Simulation summary

[RPBE] (001)-oriented Co10Ge3Si7 surface in No. 4 (remark: on (001), O next to Ge, H to Co): barrier to splitting gaseous H2O in RPBE = 1.15 eV, transition-state energy for splitting H2O in RPBE = 1.15 eV, energy of H2O's fragments side by side in RPBE = 0.23 eV
[r²SCAN] Mn2CoSn3 in Cmmm, (041) surface: work function = 4.21 eV
[r2SCAN+rVV10] (10-10)-oriented Ca3F16Th3 surface in No. 150: surface energy = 0.62 J/m2
[r2SCAN+rVV10] BaHf4Se12Y2 in No. 162, element: Se: energy of a vacancy of Se in a face = 4.17 eV
[r²SCAN] NdOsSi3 in I4mm, (001) surface: surface energy = 1.55 J/m2
[r²SCAN] Hf2Ta4Rh5Ir2Sb7 in P1, (010) surface (remark: may be polar): surface energy = 1.69 J/m2
[r²SCAN] chalcopyrite GaAlAs2 in I-42d, (211) surface: surface energy = 0.93 J/m2
[r²SCAN] AsAuBa4S3 in No. 194: net moment = 0.00 μB/atom